DFT results

## Nb2 Sn3 (space group Cmce, #64)
HSE06 hybrid DFT results
remark: doubtful: it includes the strain energy of another functional's geometry
E_form: -0.16 eV per atom

## Mg2TiSiN4 (space group Pmn21)
PET-OMat-S+D3(BJ) (machine-learned potential) results
E_form: -1.32 eV per atom

## In4 Mg1 N8 Si2 Zn1 (space group Amm2, #38)
SevenNet-l3i5 (machine-learned potential) results
E_form: -0.43 eV per atom

## RhCu5Al6 (space group Cmmm)
GGA-PBEsol results
E_form: -0.37 eV per atom

## Cd1 Mg1 Pd9 Ta1 (space group I4/mmm, #139)
MACE-MPA-0 (machine-learned potential) results
E_form: -0.45 eV per atom

## La2 Mo1 O12 Te3 (space group Pnma, #62)
HSE06 hybrid DFT results
E_form: -2.03 eV per atom

## Nb8 Sn1 (space group I4/mmm, #139)
PET-OMat-S (machine-learned potential) results
E_form: -0.03 eV per atom

## Ge2 Pt5 Si3 Ti5 (space group Imm2, #44)
WC results
remark: doubtful: it includes the strain energy of another functional's geometry
E_form: -0.93 eV per atom

## Ge2 Mn6 P1 (space group P-62m, #189)
HSE06 hybrid DFT results
remark: doubtful: it includes the strain energy of another functional's geometry
E_form: -0.04 eV per atom

## Li1 Na1 O2 (space group P6_3/mmc, #194)
WC results
remark: doubtful: it includes the strain energy of another functional's geometry
E_form: -1.37 eV per atom

## O4 Sr1 Te1 (space group Pbcn, #60)
GGA-PBEsol results
E_form: -1.87 eV per atom

## Co1 Rh1 Ti1 (space group P2/c, #13)
MACE-MPA-0 (machine-learned potential) results
E_form: -0.48 eV per atom